Simulation summary

compound	case	functional	remark	result
O₂ adsorbed on TiN(111) with F occupying all sites of the next N layer	associative (non-dissociative) adsorption at 1.08 nm⁻²	RPBE	an idealized termination; a bond of the surface opens	min. d(O–Ti), adsorbate O to surface Ti 2.05 Å
bare Si₀.₅Ge₀.₅(100) in the p(2×2) buckled-dimer reconstruction	C atom (bonded to H, 2 C and Ru; one of 8 alike) of intact adsorbed RuCp2, adsorbed at a surface density of 0.82 × 10¹⁴ per cm²	PBEsol ΔSCF on r2SCAN+rVV10 geometries	not checked against measurements; one random arrangement of the alloy; partly dissociated, with a bond stretched by over 18%; less sure, as electrons probably drifted into a level that the hole pulls down	core-level C 1s binding-energy shift (relative to C bonded to H, 2 C and Ru in gaseous RuCp2) -0.15 eV
Al on Zr's site near the interface of amorphous ZrO2 on amorphous Al2O3	4.7 Å into the amorphous ZrO2 from interface 1, at a site bonded to 6 O	HISS	one site in one model; shallow levels aren't counted	stable defect charge at EF − EV = 0, with EV that of a-ZrO₂ 1 e; q at EF = E_CBM of amorphous ZrO₂ -1 e
amorphous gallium zinc oxide with an atomic Ga:Zn ratio of 2:1	Ga atom (bonded to 4 O; 3.70 Å from the defect) at an O vacancy (charge +2; the missing O was bonded to 2 Ga and 2 Zn; nearest metals Ga at 2.1 Å, Ga at 2.3 Å, Zn at 2.4 Å, Zn at 2.7 Å and Ga at 3.6 Å)	DFT (r2SCAN)	such values missed their lab check; a learned potential made the glass	⁷¹Ga NMR quadrupolar coupling parameter C_Q -14.4 MHz; ηQ 0.53